DFT results

[r2SCAN meta-GGA] ordered CaBiO2I0.25Br0.25Cl0.5 (Cm) (remark: doubtful: the cell and its end members may not have kept one structure): mixing energy relative to Ca4Bi4O8IBr3 and Ca4Bi4O8ICl3 in the Cm structure = 1.874 meV/atom